Computed values

formula, symmetry, case, theory, remark, result, observed
TaMoAsP, Imm2, on the lattice of TaNbAsP, r²SCAN, -, bulk resistivity at room temperature 24.5 micro-ohm cm, -
orthorhombic InCl, #63, +0.75% biaxial strain in the (001) plane, r²SCAN, -, energy relative to the unstrained structure 0.161 meV atom⁻¹; mean in-plane normal stress in the tension-positive convention 0.115 GPa, -
tetragonal LaPbO2Br, #107, +1% biaxial strain in the (001) plane, GGA-PBEsol, -, energy relative to the unstrained structure 1.643 meV atom⁻¹; mean in-plane normal stress in the tension-positive convention 1.222 GPa, -
L12 FePd3, -, at 7.5 GPa, WC, -, net spin moment 1.08 μ_B/atom, "FePd3 (Cu3Au type, Pm-3m) at ambient pressure: saturation moment per atom 1.06 μB (300 K)"
hexagonal Mo2Nb3N5, #187, -, GGA-PBEsol, -, ΔEf -0.98 eV per atom, -
rhombohedral B2PSb, #160, at 8 GPa, DFT-LDA, -, calculated bandgap 0.29 eV, -
orthorhombic VWRhPt, #47, +1.5% shear strain between [100] and [001], r²SCAN, -, average nearest-neighbor distance 2.702 Å; shortest Pt–neighbor distance in the first coordination shell 2.702 Å; distance from Pt to its farthest first-shell neighbor 2.746 Å, -
monoclinic Na2MgZrSe4, #10, -, MACE-MPA-0 (machine-learned potential), -, ΔEf -1.29 eV per atom, -
In6NP4As, P3m1, at 1 GPa, r²SCAN, -, lowest optical phonon frequency at Γ (imaginary shown as negative) 31.85 cm^-1, -
monoclinic BeZn3Te2S2, #5, -, r2SCAN+D3(BJ), doubtful: it includes the strain energy of another functional's geometry, mixing energy relative to BeZn3Te4 and BeZn3S4 in the I-42m structure 42.72 meV atom⁻¹, -
orthorhombic Hf3Cu2Ag, #35, -, r²SCAN, -, atomic volume 17.6 Å³/atom, -
tetragonal RuZn2, #123, -, MACE-MPA-0 (machine-learned potential), -, lowest optical phonon frequency at Γ (imaginary shown as negative) 87.33 cm^-1, -